Computed values

At the r²SCAN+rVV10 level, Cs3RbPb2Ge2 (space group I-42d) shows a bulk modulus B_0 of 15 GPa.

According to DFT-r2SCAN, Na5C8S2 (space group Imm2, orthorhombic) has an atomic volume of 16.0 Å3/atom.